Simulation summary

According to GGA-PBEsol, tetragonal FrRbK2OI2 (I4mm, tetragonal) has a lowest optical phonon frequency at Γ (imaginary shown as negative) of 30.93 cm^-1, an average high-frequency dielectric constant of 3.198 and a directionally averaged long-wavelength refractive index of 1.788.
According to GGA-PBEsol, rhombohedral PbSnSSe (R3m, rhombohedral) (at 3 GPa) has a lowest optical phonon frequency at Γ (imaginary shown as negative) of 71.52 cm^-1.
According to r²SCAN, IrSbP (P21/c) (-3% biaxial strain in the (001) plane) has a lowest optical phonon frequency at Γ (imaginary shown as negative) of 103.7 cm^-1.
According to GGA-PBEsol, rhombohedral Ca2Rh3As (R-3m, rhombohedral) (-1% biaxial strain in the (0001) plane) has a lowest optical phonon frequency at Γ (imaginary shown as negative) of 96.37 cm^-1.
According to MACE-MPA-0 (machine-learned potential), trigonal cerium oxyselenide (Ce2O2Se) (P-3m1, trigonal) (on the lattice of Yb2O2Se) (remark: doubtful: it relaxed to a cell whose proportions differ from the given one's by over 8%) has a lowest optical phonon frequency at Γ (imaginary shown as negative) of 95.42 cm^-1.
At the GGA-PBEsol level, rhombohedral In3Ga2As5 (R3m, rhombohedral) (+3% biaxial strain in the (0001) plane) shows a lowest optical phonon frequency at Γ (imaginary shown as negative) of 33.04 cm^-1.
At the PET-OMat-S+D3(BJ) (machine-learned potential) level, Sc6InYN8 (R3m) shows a lowest optical phonon frequency at Γ (imaginary shown as negative) of 72.11 cm^-1, a lattice thermal conductivity at 300 K, averaged over x, y and z of 13.11 W/mK, a κ_L perpendicular to c at 300 K of 15.36 W/mK, a lattice thermal conductivity in the c direction at 300 K of 8.604 W/mK and an isotopically pure lattice thermal conductivity κ_pure at 300 K, averaged over x, y and z of 13.11 W/mK.
According to r²SCAN, epsilon-Au3In (-3% uniaxial strain along [001], other dimensions held) has a lowest optical phonon frequency at Γ (imaginary shown as negative) of 50.54 cm^-1.
At the GGA-PBEsol level, tetragonal germanium disulphide (GeS2) (I-42d, tetragonal) (+1.5% biaxial strain in the (001) plane) shows a lowest optical phonon frequency at Γ (imaginary shown as negative) of 88.78 cm^-1.
According to GGA-PBEsol, tetragonal Al3P2Bi (P-4m2, tetragonal) has a lowest optical phonon frequency at Γ (imaginary shown as negative) of 26.33 cm^-1, a lattice thermal conductivity at 300 K, averaged over x, y and z of 9.034 W/mK, a κ_L perpendicular to c at 300 K of 12.42 W/mK, a lattice thermal conductivity in the c direction at 300 K of 2.255 W/mK and an isotopically pure lattice thermal conductivity κ_pure at 300 K, averaged over x, y and z of 9.034 W/mK.
According to r²SCAN, alpha-zinc pyrovanadate (C2/c, monoclinic) (+0.75% shear strain between [010] and [100]) has a lowest optical phonon frequency at Γ (imaginary shown as negative) of 73.30 cm^-1, an average high-frequency dielectric constant of 4.149 and a directionally averaged long-wavelength refractive index of 2.037.
According to HSE, cubic ZrMnCoGe (F-43m, cubic) (-1.5% biaxial strain in the (001) plane) has a lowest optical phonon frequency at Γ (imaginary shown as negative) of 199.1 cm^-1.
At the r²SCAN level, tetragonal Au3GaBi2 (I4/mmm, tetragonal) (on the lattice of Au3SnBi2) shows a lowest optical phonon frequency at Γ (imaginary shown as negative) of -32.50 cm^-1.
At the r²SCAN level, hexagonal SrZnOTe (P63mc, hexagonal) shows a lowest optical phonon frequency at Γ (imaginary shown as negative) of 42.59 cm^-1, an average high-frequency dielectric constant of 5.452 and a directionally averaged long-wavelength refractive index of 2.335.
At the GGA-PBEsol level, hexagonal ZrNiGe (P-62m, hexagonal) shows a lowest optical phonon frequency at Γ (imaginary shown as negative) of 83.03 cm^-1.
At the r2SCAN+D3(BJ) level, tetragonal Cs3RbTe2 (P-4m2, tetragonal) (+1.5% biaxial strain in the (001) plane) shows a lowest optical phonon frequency at Γ (imaginary shown as negative) of 37.14 cm^-1, an average high-frequency dielectric constant of 3.286, a directionally averaged long-wavelength refractive index of 1.813 and a birefringence (n_e − n_o) of -0.006.